{"formula": "amorphous indium gallium zinc oxide with an atomic ratio of In:Ga:Zn = 5:1:3", "case": "O atom (neighbours In at 2.10 Å (which has 5 O), In at 2.13 Å (6 O), In at 2.17 Å (6 O), In at 2.55 Å (6 O)), undefected host, quenched structure no. 5, broadening width 1 eV, energies corrected to reproduce the experimental peak in ZnO", "xc": "LAK with a full core hole on r²SCAN geometries", "remark": "not checked against measurements; a learned potential made the glass", "σ_peak (O K-edge absorption, 1st of 2 peaks) [Mb]": 0.99, "O K-edge absorption cross section at the 2nd of 2 peaks [Mb]": 0.83}
{"formula": "amorphous indium-gallium oxide (2:1 In:Ga)", "case": "O atom (neighbours In at 2.03 Å (which has 5 O), In at 2.07 Å (6 O), In at 2.10 Å (6 O)), undefected host, quenched structure no. 4, broadening width 1 eV, energies corrected to reproduce the experimental peak in ZnO", "xc": "r²SCAN with a full core hole", "remark": "not checked against measurements; a learned potential made the glass", "σ_peak (O K-edge absorption, 1st of 3 peaks) [Mb]": 1.15, "O K-edge absorption cross section at the 2nd of 3 peaks [Mb]": 0.79, "O K-edge NEXAFS cross section at the 3rd of 3 maxima [Mb]": 0.77}
{"formula": "a-InGaZnO4 (cooling rate 270 K/ps)", "case": "O atom (neighbours Zn at 1.93 Å (which has 4 O), Zn at 1.99 Å (5 O), Zn at 2.03 Å (6 O), In at 2.09 Å (5 O)), undefected host, quenched structure no. 7, broadening width 1 eV, energies corrected to reproduce the experimental peak in ZnO", "xc": "r²SCAN with half a core hole", "remark": "not checked against measurements; a learned potential made the glass", "σ_peak (O K-edge absorption, 1st of 4 peaks) [Mb]": 1.06, "O K-edge absorption cross section at the 2nd of 4 peaks [Mb]": 0.98, "O K-edge NEXAFS cross section at the 3rd of 4 maxima [Mb]": 0.92, "peak absorption cross section σ_peak at the oxygen K edge (4th peak out of 4) [Mb]": 0.45}
{"formula": "amorphous indium-zinc oxide (2:1 In:Zn)", "case": "O atom (neighbours In at 2.05 Å (which has 4 O), In at 2.16 Å (6 O), In at 2.38 Å (6 O), In at 2.41 Å (6 O); 1.82 Å from the defect) at an O vacancy (charge +2; the missing O was bonded to 3 In; nearest metals In at 2.2 Å, In at 2.4 Å, In at 2.6 Å, In at 3.2 Å and Zn at 3.3 Å), 1 eV broadening, energies calibrated against the measured ZnO peak", "xc": "r²SCAN with a full core hole", "remark": "not checked against measurements; a learned potential made the glass", "σ_peak (O K-edge absorption, 1st of 2 peaks) [Mb]": 1.17, "O K-edge absorption cross section at the 2nd of 2 peaks [Mb]": 0.60}
{"formula": "amorphous gallium-zinc oxide (1:1 Ga:Zn)", "case": "O atom (neighbours Ga at 1.81 Å (which has 4 O), Zn at 1.91 Å (4 O), Zn at 1.96 Å (4 O); 2.28 Å from the defect) at an O vacancy (charge +2; the missing O was bonded to 2 Ga and 1 Zn; nearest metals Ga at 2.0 Å, Ga at 2.1 Å, Zn at 2.1 Å, Ga at 2.2 Å and Ga at 3.2 Å), 1 eV broadening, energies calibrated against the measured ZnO peak", "xc": "LAK with a full core hole on r²SCAN geometries", "remark": "not checked against measurements; a learned potential made the glass; includes a lasting rearrangement of the glass", "σ_peak (O K-edge absorption, 1st of 2 peaks) [Mb]": 1.08, "O K-edge absorption cross section at the 2nd of 2 peaks [Mb]": 0.44}
{"formula": "amorphous gallium-zinc oxide (2:1 Ga:Zn)", "case": "O atom (neighbours Ga at 1.86 Å (which has 4 O), Ga at 1.87 Å (4 O), Ga at 1.88 Å (4 O)), undefected host, quenched structure no. 8, broadening width 1 eV, energies corrected to reproduce the experimental peak in ZnO", "xc": "r²SCAN with a full core hole", "remark": "not checked against measurements; a learned potential made the glass", "σ_peak (O K-edge absorption, 1st of 3 peaks) [Mb]": 1.22, "O K-edge absorption cross section at the 2nd of 3 peaks [Mb]": 1.17, "O K-edge NEXAFS cross section at the 3rd of 3 maxima [Mb]": 0.42}
{"formula": "amorphous indium gallium zinc oxide with an atomic ratio of In:Ga:Zn = 3:1:1", "case": "O atom (neighbours In at 2.05 Å (which has 6 O), In at 2.12 Å (6 O), In at 2.15 Å (6 O), In at 2.53 Å (6 O)), undefected host, quenched structure no. 7, broadening width 1 eV, energies corrected to reproduce the experimental peak in ZnO", "xc": "LAK with a full core hole on r²SCAN geometries", "remark": "not checked against measurements; a learned potential made the glass", "σ_peak (O K-edge absorption, 1st of 2 peaks) [Mb]": 1.10, "O K-edge absorption cross section at the 2nd of 2 peaks [Mb]": 0.79}
{"formula": "amorphous indium-zinc oxide (1:1 In:Zn)", "case": "O atom (neighbours Zn at 1.98 Å (which has 4 O), Zn at 2.00 Å (4 O), In at 2.10 Å (4 O), In at 2.39 Å (6 O)), undefected host, quenched structure no. 6, broadening width 1 eV, energies corrected to reproduce the experimental peak in ZnO", "xc": "LAK with a full core hole on r²SCAN geometries", "remark": "not checked against measurements; a learned potential made the glass", "σ_peak (O K-edge absorption, 1st of 3 peaks) [Mb]": 1.08, "O K-edge absorption cross section at the 2nd of 3 peaks [Mb]": 0.53, "O K-edge NEXAFS cross section at the 3rd of 3 maxima [Mb]": 0.49}